First-principles data

Cu(iPr-amd) + NH2 → Cu(CH3CH(CH2)NC(CH3)NCH(CH3)CH3) + NH3 (gas-phase abstraction), iPr-amd: N,N'-diisopropylacetamidinate | ωB97X-D3(BJ) | Hirshfeld partial charge on the Cu atom of the first product: 0.43 e | N-H distance (new bond, second product): 1.01 Å | Mayer bond order of the new N-H bond in the second product: 1.00 | q(N) (Hirshfeld, second product): -0.33 e